Calculated properties

Q: What does DFT-PBE give for ScYAl$_{2}$O$_{6}$ [No. 164] (-3% (0001) biaxial strain, out-of-plane dimension fixed)?
A: The mean nearest-neighbor separation is 1.909 Å, the shortest O–neighbor distance in the first coordination shell is 1.833 Å and the maximum distance from O to its first-shell neighbors is 1.881 Å.

Q: What does PBE+D3(BJ) give for WMoS$_{3}$Te [No. 156] ([1-100]–[0001] shear strain: +0.75%)?
A: The mean nearest-neighbor separation is 2.461 Å, the shortest Mo–neighbor distance in the first coordination shell is 2.396 Å and the maximum distance from Mo to its first-shell neighbors is 2.702 Å.

Q: What does DFT-PBE give for Cu$_{2}$InScO$_{4}$ [No. 164] (in the Cu$_{2}$InAlO$_{4}$ lattice)?
A: The mean nearest-neighbor separation is 1.885 Å and the mean Sc-site bond distance (CN = 6) is 2.075 Å.

Task: estimate the DFT (LDA) result for Fe$_{2}$Co$_{2}$Pt [No. 107] (in the Fe$_{2}$Co$_{2}$Ni lattice).
Answer: mean nearest-neighbor separation 2.326 Å and mean Pt-site bond distance (CN = 12) 2.488 Å

Task: estimate the DFT-PBEsol result for a two-dimensional (2D) nanosheet of Al$_{2}$BN$_{3}$ (ε$_{biax}$ = -1% in plane).
Answer: mean nearest-neighbor separation 1.562 Å, vertical distance between the top and bottom atoms 0.000 Å, shortest B–neighbor distance in the first coordination shell 1.453 Å and maximum distance from B to its first-shell neighbors 1.453 Å

Task: estimate the DFT-PBEsol result for RbLaSn$_{2}$O$_{6}$ [No. 123] (+1.5% (100) biaxial strain, out-of-plane dimension fixed).
Answer: mean nearest-neighbor separation 2.217 Å, shortest Rb–neighbor distance in the first coordination shell 2.899 Å and maximum distance from Rb to its first-shell neighbors 3.157 Å

Task: estimate the DFT-PBEsol result for Zn4S3O [Cm] (+2.4% biaxial strain in the (010) plane, other dimensions held).
Answer: mean nearest-neighbor separation 2.182 Å, shortest O–neighbor distance in the first coordination shell 2.044 Å and maximum distance from O to its first-shell neighbors 2.146 Å

Q: What does PBE+D3(BJ) give for CdI2-type platinum(IV) selenide (+1.5% (0001) biaxial strain, out-of-plane dimension fixed)?
A: The mean nearest-neighbor separation is 2.542 Å, the shortest Pt–neighbor distance in the first coordination shell is 2.542 Å and the maximum distance from Pt to its first-shell neighbors is 2.542 Å.

Q: What does DFT-PBEsol give for a two-dimensional (2D) nanosheet of YTeI (in the BiTeI lattice)?
A: The mean nearest-neighbor separation is 3.023 Å, the vertical distance between the top and bottom atoms is 3.522 Å and the mean Y-site bond distance (CN = 6) is 3.060 Å.

Q: What does DFT-PBE give for WGeSi [No. 6] (+2% (001) biaxial strain, out-of-plane dimension fixed)?
A: The mean nearest-neighbor separation is 2.648 Å, the shortest Ge–neighbor distance in the first coordination shell is 2.651 Å and the maximum distance from Ge to its first-shell neighbors is 2.793 Å.

Task: estimate the DFT-PBE result for ordered LiCl$_{0.5}$Br$_{0.5}$ [No. 166] ([1-100]–[0001] shear strain: +1.5%).
Answer: mean nearest-neighbor separation 2.623 Å, shortest Cl–neighbor distance in the first coordination shell 2.598 Å and maximum distance from Cl to its first-shell neighbors 2.632 Å

Task: estimate the DFT-PBE result for CrZr$_{3}$N$_{4}$ [No. 166] (in the CrNb$_{3}$N$_{4}$ lattice).
Answer: mean nearest-neighbor separation 2.157 Å and mean Zr-site bond distance (CN = 6) 2.218 Å